hexagonal Cu₃Sn (P6₃/mmc, No. 194), (0001) face, 6.4 Å thin film | LDA (remark: doubtful: it includes the strain energy of another functional's geometry) | surface energy σ 1.33 J m-2